rev-vdW-DF2 predicts that the surface step CCHCCHCH(C)O* + O* → CCHCCCH(C)O* + OH* on the (10-15) face of ruthenium (remark: this method missed its lab check) has a barrier height from the separately adsorbed reactants of 1.83 eV.

rev-vdW-DF2 gives the reaction Mo(Cp)* + H* → Mo* + CpH* on Mo(321) (remark: this method missed its lab check; the saddle is only one stage's, and another may be higher; DFT didn't follow the whole path) a barrier height from the separately adsorbed reactants of 1.72 eV.